TiAlGa2O6 (R3, rhombohedral) / RPBE (remark: doubtful) / density of states within about 0.4 eV of the Fermi level: 0.317 states/eV per atom / spin polarisation near the Fermi level: 96.13 %
scandium aluminate (R3c, rhombohedral), neutral point defect V(Al), cell size N_atoms = 40 / PBEsol / net spin moment of the cell: 2.999 μB / largest spin moment on one atom: 0.344 μB
hexagonal tantalum diboride, point defect Nb(Ta), +0.75% biaxial strain in the (0001) plane, 1/8 doping / PBEsol / density of states within about 0.4 eV of the Fermi level: 0.320 states/eV per atom
ZrTiSiGe (Pm) / PET-OMAD-S (machine-learned potential) / bulk modulus: 132 GPa
Na2MgSeS (I212121, orthorhombic) / MACE-MPA-0 (machine-learned potential) / bulk modulus: 26 GPa
Ga4Se3S (P3m1), Te substituting for Se (site 2 of 3), 1 in 12 / PET-OMat-S+D3(BJ) (machine-learned potential) / substitution energy: 0.68 eV
thallium bismuth selenide (R-3m, rhombohedral), neutral point defect Bi(i), cell size N_atoms = 28 / PBEsol / theoretical widest gap near the Fermi level: 0.286 eV / theoretical gap between filled and empty levels: 0.000 eV
Hf2ZrCN2 (P-3m1, trigonal), (10-10)-oriented surface, 5.6 Å thick / PBE / mean distance to the nearest neighbour: 2.074 Å / distance between the film's outermost nuclei: 4.218 Å / shortest distance between two atoms: 2.036 Å
beta-tin nitride (P63/m, hexagonal), neutral point defect V(Sn), cell size N_atoms = 28 / PBE (remark: doubtful) / largest spin moment on one atom: 0.708 μB
ZrPtGe2 (Pmn21), (100) surface, 6.2 Å film / MACE-MPA-0 (machine-learned potential) / surface energy: 1.21 J/m2
Al5InN6 (C2/m, monoclinic) / r2SCAN (remark: doubtful: it includes the strain energy of another functional's geometry) / formation energy: -1.13 eV/atom
half-Heusler YPdSb (F-43m, cubic), neutral point defect V(Sb), 24-site supercell, all Δμ = 0 relative to the elemental phases / LDA (remark: doubtful: it includes the strain energy of another functional's geometry) / formation energy: 4.53 eV
Cd4ZnTe5 (Imm2), (100) surface, 9.2 Å film / PBE / ionization potential: 5.30 eV
zinc-blende gallium nitride (F-43m, cubic) / PBE0@PBE / theoretical band gap: 3.37 eV [expt.: band gap 3.3 eV (zincblende, 0 K)]
zinc-blende indium antimonide / LAK (remark: doubtful) / highest zone-centre vibration of the computed cell: 154.2 cm⁻¹
AgCrTe2 (P-3m1, trigonal), (11-20)-oriented surface, 6.3 Å thick / HSE06 / magnetic moment: 0.75 μB/atom
MgSn3O4 (Cm, monoclinic), two-dimensional (2D) nanosheet, 1L nanosheet / HSE06@PBE / theoretical band gap: 1.08 eV
Si3Ge9N16 (P1, triclinic), point defect Sn(Ge) (site 2 of 9), on 1 of 9 sublattice sites / SevenNet-l3i5 (machine-learned potential) / substitution energy: 1.28 eV
Ga2GeSiO7 (Cm, monoclinic), (010)-oriented surface, 8.1 Å thick / r2SCAN+D3(BJ) / ionization potential: 7.75 eV
CdPbO2 (P21/m), (010) surface, 4.0 Å film / HSE06@PBE / ionization potential: 5.97 eV
copper indium telluride (C2/m, monoclinic) / PBE / shortest distance between two atoms: 2.778 Å
Na2O (Fm-3m), (111) surface, 12.8 Å film / LDA (remark: doubtful: it includes the strain energy of another functional's geometry) / surface energy: 0.48 J/m2
Ga5AlP3As3 (Pm, monoclinic) / HSE06@PBE / theoretical widest gap near the Fermi level: 1.877 eV / theoretical gap between filled and empty levels: 1.877 eV
nickel monosilicide, film, in (001) orientation,, t ≈ 9 Å, outermost Ni atoms replaced with Fe / PBEsol / density of states within about 0.2 eV of the Fermi level: 0.470 states/eV per atom / spin polarisation near the Fermi level: 3.78 % / largest spin moment on one atom: 0.875 μB